Calculated properties

optB88-vdW gives a neutral Se vacancy (site 2 of 3) in WMo3Se6Te2 (Imm2) (24-atom cell, from the pure elements) (remark: doubtful: it includes the strain energy of another functional's geometry) an E_form of 3.1 eV.
MACE-MPA-0 (machine-learned potential) gives a neutral N vacancy (site 4 of 8) in SnSi5N8 (Pm) (28-atom cell, from the pure elements) an E_form of 0.9 eV.
PBEsol predicts that a neutral V_S center (site 2 of 6) in YNaP2S6 (No. 2) (relative to the pure elements, supercell of 40 atoms) has an E_form of 1.0 eV.
r2SCAN gives a neutral Ti vacancy in TiIrCo2 (P4/mmm) (32-atom cell, from the pure elements) (remark: doubtful: a missing or small moment may come from starting with too little spin, or none) an E_form of 4.8 eV.
SevenNet-l3i5 (machine-learned potential) predicts that a neutral Hf_Pd center (12-fold site) in Pd4Hf3 (No. 148) (Hf-rich limit, 28-atom supercell) has an E_form of 0.5 eV.
MACE-MPA-0 (machine-learned potential) gives a neutral Te vacancy (next to 4 Cd) in Cd4HgSeTe4 (Cm) (30-atom cell, from the pure elements) an E_form of 2.5 eV.
mBEEF predicts that a neutral Al_Ag center (5-fold site) in Al4Ag3MgCa2 (No. 115) (relative to the pure elements, supercell of 30 atoms) (remark: doubtful: it includes the strain energy of another functional's geometry) has an E_form of 0.0 eV.
r2SCAN gives a neutral V_Mg center (next to 7 Ag and 7 Mg) in Ag3Mg4 (No. 148) (Ag-rich limit, 28-atom supercell) (remark: doubtful) an E_form of 0.0 eV.
r2SCAN gives a neutral Ge interstitial in Ir3PtGe4 (Pm) (32-atom cell, from the pure elements) an E_form of 3.2 eV.
PET-OMAD-S (machine-learned potential) predicts that a neutral N_i center in Zn8CuHf3 (No. 8) (relative to the pure elements, supercell of 36 atoms) has an E_form of -0.9 eV.
r2SCAN predicts that a neutral V_Cu center (next to 8 Cu and 6 Zn) in Zn3Cu4 (No. 139) (Zn-rich limit, 35-atom supercell) has an E_form of 0.4 eV.
mBEEF predicts that a neutral Co_Si center in Al3CoY3Si2 (No. 157) (relative to the pure elements, supercell of 27 atoms) (remark: doubtful: it includes the strain energy of another functional's geometry) has an E_form of 1.6 eV.
AM05 gives a neutral V_Ga center (site 3 of 8) in Ga8P7As (No. 8) (relative to the pure elements, supercell of 32 atoms) (remark: doubtful: it includes the strain energy of another functional's geometry) an E_form of 4.3 eV.
PBEsol predicts that a neutral C_i center in Cu5PtCo2 (No. 65) (relative to the pure elements, supercell of 32 atoms) has an E_form of 0.9 eV.
PBEsol gives a neutral Al_Cu center in Al2CuTi3 (No. 10) (relative to the pure elements, supercell of 24 atoms) an E_form of -0.7 eV.
PET-OMat-S (machine-learned potential) predicts that a neutral V_Cd center in CdCs3Cl5 (No. 140) (relative to the pure elements, supercell of 36 atoms) has an E_form of 4.6 eV.
PBEsol gives a neutral Ge_Mn center in TiNiSi-type NiMnGe (relative to the pure elements, supercell of 24 atoms) an E_form of 2.0 eV.
r2SCAN predicts that a neutral v_V center in GaCoV3Se8 (No. 160) (relative to the pure elements, supercell of 26 atoms) (remark: doubtful) has an E_form of 4.2 eV.
r2SCAN gives a neutral V_Y center (site 1 of 2) in Y3LaTe4 (No. 65) (relative to the pure elements, supercell of 48 atoms) an E_form of 0.5 eV.
PBEsol gives a neutral Se-on-S antisite in Sc4PSe2S (P2/m) (32-atom cell, from the pure elements) an E_form of 0.7 eV.
PBEsol gives a neutral Hf vacancy (site 1 of 2) in ScHf2TaC4 (P2/m) (32-atom cell, from the pure elements) an E_form of 9.2 eV.
PBEsol gives a neutral N vacancy (site 2 of 4) in Zr8CN7 (P4/mmm) (32-atom cell, from the pure elements) an E_form of 3.6 eV.
HSE06 gives a neutral Si vacancy in Cs2SiS3 (C2/m) (36-atom cell, from the pure elements) an E_form of 4.8 eV.
MACE-MPA-0 (machine-learned potential) gives a neutral Zr_i center in Pd5ZrAs (No. 123) (relative to the pure elements, supercell of 28 atoms) an E_form of 0.9 eV.